Calculated properties

compound & space group & case & theory & remark & result \\
\hline
Si & Fd-3m, no. 227 & interstitial Ni at the perfect 60° dislocation, Burgers vector 1/2⟨110⟩, line along ⟨110⟩, glide plane (111), core structure: glide set, with a 5/7 ring and its core atoms paired along the line, one defect per 15.4 Å of line & r²SCAN & - & distance from Ni to its nearest atom (at the core, charge 0) 2.25 Å; Löwdin charge of Ni (at the core, charge 0) 0.55 e; distance of its best site from the core's centre (charge 0) 3.6 Å; excess Voronoi volume of its best site in the clean core (charge 0) 1.5 % \\
extra Ni atom in amorphous SiOₓ with x = 1.75 & - & charge state 0, averaged over the lowest-energy site in each cell & r²SCAN & this method missed its lab check; the glass is a bond-switching model & distance from Ni to its nearest atom 1.98 Å \\